First-principles data

INU [P4/nmm] by r²SCAN+rVV10 -> λ$_{dip}$ (reflectance) 560 nm, reflectance at the dip minimum 17 %
GaRu$_5$Sc$_6$ [Immm] by DFT-r2SCAN -> λ$_{dip}$ (reflectance) 440 nm, reflectance at the dip minimum 40 %